HSE06 ΔSCF on r2SCAN+rVV10 geometries run on bare m-HfO2(001) surface, surface Hf atom (bonded to 5 O and H, and to Si of the adsorbate; 0.9 Å below the adsorbate-free surface's top heavy atom) beside intact adsorbed SiHMe3, coverage 0.95 per nm² (remark: its lab check passed, but had no case like this; the surface is metastable, as it has a lower form; its calibration, in a metal, may not carry over; at best metastable, as a reacted form is lower; less sure for a transition metal in a compound) finished: Hf 4f7/2 binding energy (referenced to the vacuum level of the adsorbate-free surface, calibrated to one measured line) = 22.12 eV